First-principles data

We ran DFT-PBEsol on In₃Si₂Bi₂ [No. 12] and found that its ΔHf is 0.2 eV atom⁻¹. We ran DFT (LDA) on intermetallic BaAgAuGa₂ [No. 44] and found that its average volume per atom is 22 A^3/atom. We ran HSE12s on intermetallic Ir₃Co [No. 221] (on the lattice of Ir3Rh) (remark: without LO-TO splitting) and found that its highest-frequency Γ mode without LO–TO splitting is 230 cm-1. We ran r2SCAN+SOC on YIrP [P-62m] and found that its ΔHf is -1.2 eV atom⁻¹. When intermetallic TaWAu₈ [No. 65] is calculated with PET-MAD-S 1.6 (machine-learned potential), the ΔHf is 0.0 eV atom⁻¹. We ran DFT-HSE06 on the potassium lithium bismuth antimonide K₂Li₄BiSb [No. 25] (-2.25% uniaxial strain along [001]) and found that its lowest Γ-point phonon frequency excluding acoustic modes (imaginary reported as negative) is 62.91 cm-1. When MnCr2Se4 [P-1] is calculated with WC, the highest spin magnetic moment among all atomic sites is 3.748 Bohr magnetons. We ran PET-OMAD-S (machine-learned potential) on intermetallic ZrNi₅ [No. 65] (-0.8% uniaxial strain along [010]) and found that its average volume per atom is 12 A^3/atom. When Cs2NaScH6 [Fm-3m] is calculated with DFT-r2SCAN (remark: without LO-TO splitting), the highest-frequency Γ mode without LO–TO splitting is 1321 cm-1. We ran DFT-PBEsol on intermetallic ZrNi₄Sn [No. 216] and found that its lowest Γ-point phonon frequency excluding acoustic modes (imaginary reported as negative) is 43.57 cm-1. When the zirconium titanium cobalt silicide ZrTiCo₂Si₂ [No. 74] is calculated with DFT-r2SCAN, the volumetric mass density is 6.160 g/cc, the mean nearest-neighbor separation is 2.421 Å, the a-axis length is 5.194 Å, the b is 5.197 Å, the lattice parameter c is 12.51 Å and the mean bond length at the Zr site for 9-fold coordination is 2.748 Å. We ran HISS on B₂AsN [No. 115] (+0.5% biaxial strain in the (001) plane) and found that its theoretical electronic band gap is 1.2 eV. We ran DFT-r2SCAN on the cadmium indium oxide CdIn₂O₄ [No. 111] and found that its theoretical lowest direct band-gap energy E_dir is 1.157 eV. We ran DFT-HSE06 on hcp Cd (-2.25% uniaxial strain along [11-20]) (remark: without LO-TO splitting) and found that its highest-frequency Γ mode without LO–TO splitting is 95 cm-1. When Hf2S3Se [C2/m] is calculated with HSE06+D3(BJ) (remark: doubtful), the conduction-band effective mass is 0.39 m_e. When NaK₂SbO₄ [No. 82] is calculated with MGGAC, the conduction-band effective mass is 0.52 m_e.